DFT results

PET-MAD-S 1.6 (machine-learned potential) predicts that In4GaP3As2 (space group R3m, No. 160) (-1.2% biaxial strain in the (0001) plane) has a strain energy of 3.010 meV/atom and an average of the two in-plane principal stresses (tension taken as positive) of -1.597 GPa. LDA predicts that boron nitride (space group Fmm2, No. 42) (-3% uniaxial strain along [001]) has a strain energy of 21.89 meV/atom and an axial stress under uniaxial loading (tensile positive) of -27.76 GPa. MACE-MPA-0 (machine-learned potential) predicts that YSc3AlN5 (space group Imm2) (+1.2% biaxial strain in the (010) plane) has a strain energy of 4.135 meV/atom and an average of the two in-plane principal stresses (tension taken as positive) of 4.634 GPa. PET-MAD-S 1.6+D3(BJ) (machine-learned potential) gives BaLiAgGeSe4 (space group I-4, No. 82) (+3% uniaxial strain along [001]) a strain energy of 2.165 meV/atom and an axial stress under uniaxial loading (tensile positive) of 0.857 GPa. PET-OMat-S (machine-learned potential) predicts that Ti3MoAl8 (space group Imm2, No. 44) (-3% uniaxial strain along [100], other dimensions held) has a strain energy of 7.270 meV/atom and an axial stress under uniaxial loading (tensile positive) of -5.160 GPa. PET-OMat-S (machine-learned potential) gives A15 Mo3Ga (space group Pm-3n) (+1.5% uniaxial strain along [001], other dimensions held) a strain energy of 3.953 meV/atom and an axial stress under uniaxial loading (tensile positive) of 5.331 GPa. SCAN predicts that In3GaSe2S2 (space group P3m1, No. 156) (+1.5% biaxial strain in the (0001) plane) (remark: doubtful: it includes the strain energy of another functional's geometry) has a strain energy of 3.651 meV/atom. MACE-MPA-0 (machine-learned potential) predicts that rocksalt aluminum nitride (+3.6% shear strain between [001] and [110]) has a strain energy of 9.809 meV/atom and a shear stress of 10.54 GPa.